DFT results

MACE-MPA-0 (machine-learned potential) gives In2Sc2YN5 (space group R3m) a Hill shear modulus of 105.5 GPa, a VRH-averaged elastic modulus E of 261.9 GPa, a c11 of 324.4 GPa, a c12 of 98.89 GPa, a c13 of 83.48 GPa and a c33 of 339.8 GPa.
SevenNet-l3i5 (machine-learned potential) gives TiZrSr2O6 (space group I4/m) a relative total energy (Pmm2 phase taken as zero) of -24.15 meV/atom.
PBE gives NiNaKF4 (space group Fmm2) (under 2.5 GPa) a me* of 9.21 m_0.
PBE gives GaInAsSb (space group R3m) (biaxially strained by +3.6% in the (0001) plane, cell otherwise fixed) a DOS within ~0.2 eV of EF of 0.119 states/eV per atom, a strain energy of 22.32 meV/atom and a mean in-plane normal stress in the tension-positive convention of 3.049 GPa.
PBE predicts that Mg6SeSTe4 (space group C222) has a volume of 30.9 Å³/atom.
PBEsol gives BiSrO3 (space group P21/c) (+4.5% equibiaxial strain in (001)) (remark: doubtful: the gap is so narrow that the bands may be inverted) a me* of 0.41 m_0.
MS2 predicts that CoAl (space group R-3m) has a magnetic moment per atom of 0.41 μB/atom.
LDA predicts that a sheet of SnO has an EA of 2.78 eV.
PBEsol gives NbTiSr2O6 (space group P4/mmm) (+3% equibiaxial strain in (001)) (remark: without LO-TO splitting) a maximum zone-center phonon frequency (no LO-TO splitting) of 655 cm-1.
PBEsol predicts that TaZrCaKO6 (space group F-43m) (remark: without LO-TO splitting) has a maximum zone-center phonon frequency (no LO-TO splitting) of 905 cm-1.
rev-vdW-DF2 predicts that ZnPb2I6 (space group P3m1) has a me* of 0.60 m_0.
r2SCAN predicts that an atomically thin sheet of CoCl2 (biaxial strain ε∥ = +2.4%) has a magnetic moment per atom of 1.00 μB/atom.
PBE+U predicts that VK2Si2O7 (space group C2/c) has a magnetic moment per atom of 0.08 μB/atom.
In experiments on FeSi (P213), a = 4.48 Å (fersilicite) and the density is 6.171 g/cm³ (FeSi type, X-ray). PBEsol predicts that ε-FeSi has a unit cell dimension a of 4.406 Å, a ρ of 6.518 g/cm3, a nearest-neighbor distance averaged over all atoms of 2.260 Å, a shortest Fe–X distance (X in the first shell) of 2.260 Å and a d_max from Fe to its first coordination shell of 2.702 Å.
LDA predicts that C3Si2 (space group R3m) has a volume of 9.4 Å³/atom.
PBE predicts that FeZrBa2O6 (space group Fm-3m) (under 12 GPa) (remark: doubtful) has a unit cell dimension a of 7.919 Å, a ρ of 6.925 g/cm3, a nearest-neighbor distance averaged over all atoms of 2.090 Å and a relative volume variation of -6.382 %.
r2SCAN gives KNaFe2F7 (space group Imm2) a magnetic moment per atom of 0.06 μB/atom.
SevenNet-0+D3(BJ) (machine-learned potential) gives SbInSe2Te (space group R3m) a minimum optical phonon frequency ω_min at the Γ point (imaginary modes negative) of 39.19 cm-1.
HSE06@PBE gives ZnCdS2 (space group P3m1) (+3% equibiaxial strain in (0001)) a calculated band gap Eg of 2.21 eV.
PET-OMat-S+D3(BJ) (machine-learned potential) predicts that ZnZrI6 (space group R3) (remark: without LO-TO splitting) has a maximum zone-center phonon frequency (no LO-TO splitting) of 191 cm-1.
PBEsol gives BC2As (space group Pmm2) a calculated band gap Eg of 0.00 eV.
HSE06@PBE predicts that YCsF4 (space group R-3m) has a calculated direct band gap of 9.320 eV.
LDA gives Sn4CuFe6 (space group R-3m) a DOS within ~0.4 eV of EF of 0.740 states/eV per atom, a spin polarization near the Fermi level of -31.08 % and a max. atomic spin moment ms of 2.010 μ_B.
r²SCAN+rVV10 predicts that Ta2LiO5 (space group Pmmn) has a DOS within ~0.4 eV of EF of 0.115 states/eV per atom.
TPSS gives IrAl2 (space group I4/mcm) (in the unit cell of Al2Cu) a DOS within ~0.4 eV of EF of 0.631 states/eV per atom, a spin polarization near the Fermi level of -4.03 % and a max. atomic spin moment ms of 0.252 μ_B.
SCAN gives PdBi (space group P63/mmc) a DOS within ~0.2 eV of EF of 0.447 states/eV per atom and an average band velocity magnitude at EF of 8.690 10⁵ m/s.
PBEsol gives Sn2AuSb2 (space group Aea2) (-2% equibiaxial strain in (001)) a calculated band gap Eg of 0.00 eV.
PET-OMat-S (machine-learned potential) predicts that NiPtFe2 (space group Pmmm) (+4.5% equibiaxial strain in (010)) has a strain energy of 29.09 meV/atom and a mean in-plane normal stress in the tension-positive convention of 7.614 GPa.
r2SCAN predicts that Ga3GdB3 (space group R3m) has a max. atomic spin moment ms of 6.780 μ_B.
PET-OMat-S (machine-learned potential) predicts that V3TaO8 (space group Cmmm) has a Hill shear modulus of 102.1 GPa and a VRH-averaged elastic modulus E of 265.4 GPa.
PBE predicts that CuGe3Te4 (space group Cmmm) has a volume of 25.2 Å³/atom.
PBEsol gives ZnMg5O6 (space group Cmmm) (under 8 GPa) a unit cell dimension a of 4.160 Å, a unit-cell parameter b of 12.48 Å, a length of lattice vector c of 4.159 Å, a ρ of 4.351 g/cm3, a nearest-neighbor distance averaged over all atoms of 2.070 Å and a shortest Mg–X distance (X in the first shell) of 2.061 Å.